According to r2SCAN, corundum-type V2O3 (R-3c) (no spin) (remark: doubtful) has a density of states within about 0.4 eV of the Fermi level of 0.954 states/eV per atom.

According to LAK, Rh2Al5 (P63/mmc) has a density of states within about 0.4 eV of the Fermi level of 0.149 states/eV per atom.

At the AM05 level, trigonal Al₆N₅P (P3m1, No. 156) (constrained to the Ga₆N₅P lattice) shows a density of states within about 0.4 eV of the Fermi level of 0.067 states/eV per atom.

According to PBE, trigonal Sn₃Cu₂Ni₆Pd (P3̄m1, No. 164) (ε_biax = -4.5% in the (0001) plane, all other strains zero) has a density of states within about 0.4 eV of the Fermi level of 0.500 states/eV per atom.

According to PBEsol, hexagonal WHfN₂ (P6̄, No. 174) has a density of states within about 0.4 eV of the Fermi level of 0.134 states/eV per atom.

At the PBEsol level, hexagonal Al₅W (P6₃22, No. 182) shows a density of states within about 0.4 eV of the Fermi level of 0.178 states/eV per atom.

According to PBE, cubic NiSc₂Se₄ (Fd3̄m, No. 227) (remark: not the ground state) has a density of states within about 0.4 eV of the Fermi level of 0.660 states/eV per atom, a spin polarisation near the Fermi level of -59.43 % and a largest spin moment on one atom of 1.031 μB.

According to PBE+D3(BJ), trigonal Pt₃V₂SSe₉ (P3m1, No. 156) (strained +1.5% in shear between [0001] and [11̄00]) has a density of states within about 0.4 eV of the Fermi level of 0.476 states/eV per atom, a spin polarisation near the Fermi level of 63.73 %, a largest spin moment on one atom of 1.454 μB, an energy relative to the unstrained cell of 0.360 meV/atom and a shear stress of 0.382 GPa.